Computed values

At the PW91 level, the (010) surface of tantalum pentoxide (Ta2O5) (space group Cmmm) (film thickness 13.0 Å) shows a VBM depth below vacuum of 5.37 eV.
At the HSE06@PBE level, the (111) surface of silicon (Si) (H-terminated 12.6 Å slab) shows a VBM depth below vacuum of 5.10 eV.
When MnB (Pnma) is measured, the saturation moment per atom is 0.96 μB (0 K). According to DFT-PBEsol, FeB-type manganese monoboride (space group Pnma) has a magnetic moment of 0.87 μ_B/atom.
In experiments on bulk Sb2Se3 (orthorhombic, Pnma), the band gap is 1.2 eV. According to rev-vdW-DF2, a free-standing 2D crystal of antimony selenide (Sb2Se3) (space group Pnma) (thickness of 2 layers) has a calculated band gap of 0.70 eV.
According to DFT-PBE, V_O (q = 0) in niobium monoxide (NbO) (space group Pm-3m) (in the oxygen-rich limit, using a cell of 24 atoms) (remark: doubtful: it includes the strain energy of another functional's geometry) has an energy of formation of 5.59 eV.
At the DFT-PBEsol level, ordered In0.4Ga0.4Al0.2As0.4P0.6 (space group Cm) shows a CBM effective mass of 0.07 m₀.
At the DFT-PBEsol level, the (010) surface of SnIn (space group C2/m) (film thickness 6.8 Å) shows a DOS within ~0.2 eV of EF of 0.487 states/eV per atom.
At the PET-OMAD-S (machine-learned potential) level, Pb_In in ordered Sc0.4In0.2Al0.4N (space group R3m) (substituted fraction x = 1/4) shows a substitution energy of 2.47 eV.
At the DFT-PBEsol level, the (11-20) surface of Hf2N2S (space group P63/mmc) (film thickness 7.1 Å) shows a VBM depth below vacuum of 6.15 eV.
At the DFT (r2SCAN) level, a (110)-cut slab of potassium hexafluorosilicate (K2SiF6) (thickness: approx. 12 Å) shows a VBM depth below vacuum of 8.79 eV.
According to DFT-PBEsol, MoW2Si6 (space group C222) has a bulk elastic modulus of 233 GPa.
According to DFT (LDA), MnCo2Ti (space group Fm-3m) (remark: doubtful) has a DOS within ~0.2 eV of EF of 0.501 states/eV per atom and a DOS spin polarization near EF of 23.84 %.
At the DFT-PBEsol level, Mg_Ag in silver (Ag) (substituted fraction x = 1/27) (remark: doubtful) shows a DOS within ~0.4 eV of EF of 0.304 states/eV per atom.
According to DFT-PBE, Nb_Hf in FeB-type hafnium monosilicide (substituted fraction x = 1/16) has a substitution energy of 0.49 eV.
At the GLLB-SC level, ordered GaP0.4As0.6 (space group Imm2) shows a CBM effective mass of 0.08 m₀.
According to PBE+D3(BJ), the (11-20) surface of ordered Mg0.75Zn0.25Se (space group R-3m) (film thickness 3.8 Å) has an electron affinity of 3.18 eV.
According to PBE+D3(BJ), a sheet of ZrSnS2Se2 (space group Pm) (1 layer) has a cleavage energy Ecl of 0.36 J/m².
According to DFT-PBEsol, the (11-20) surface of InBPSb (space group P3m1) (3.9 Å film) has an electron affinity of 4.32 eV.
At the HSE06@PBE level, the (001) surface of rock-salt yttrium nitride (space group Fm-3m) (film thickness 12.1 Å) shows an electron affinity of 2.63 eV.
At the DFT (r2SCAN) level, V_Zn (q = 0) (site 4 of 6) in ordered ZnS0.5Se0.5 (space group P3m1) (48-atom simulation cell, with respect to the elemental phases) (remark: doubtful) shows an energy of formation of 4.06 eV.
At the DFT-PBE level, the (11-20) surface of NiPd (space group R-3m) (film thickness 6.7 Å) shows a calculated band gap of 0.00 eV.
According to DFT-PBEsol, L12 Ir3Sc (space group Pm-3m) has an average volume per atom of 14.8 Å3/atom.
According to DFT-PBE, the (001) surface of RuTiSi (space group Pnma) (film thickness 7.2 Å) has an average nearest-neighbor distance of 2.431 angstrom, a film thickness measured between the outermost atomic centers of 5.698 angstrom and a min. internuclear distance of 2.337 angstrom.
At the DFT (LDA) level, the (11-20) surface of zinc zirconate (ZnZrO3) (space group R3c) (film thickness 5.3 Å) shows a VBM depth below vacuum of 6.68 eV.